Calculated properties

[GGA-PBEsol] trigonal Cd3HgZn2Te6 (space group P3m1): formation energy = -0.33 eV/atom
[r²SCAN] monoclinic Co2Cu5Ni (space group P2/m): formation energy = 0.07 eV/atom
[RPA@r2SCAN] hexagonal VCoSi (space group P6_3mc): formation energy = -0.43 eV/atom
[r²SCAN] tetragonal AgCuTl2S4 (space group I-4): formation energy = -0.29 eV/atom
[r²SCAN] rhombohedral Mn3W3Si2 (space group R32) (remark: doubtful: a missing or small moment may come from starting with too little spin, or none): formation energy = 0.01 eV/atom
[MACE-MPA-0 (machine-learned potential)] rhombohedral Cd2Sc2O5 (space group R3m): formation energy = -2.47 eV/atom
[rVV10] trigonal PtMo2S3Se3 (space group P3m1): formation energy = -0.44 eV/atom
[r²SCAN] rhombohedral Ti2GaP (space group R-3m): formation energy = -0.81 eV/atom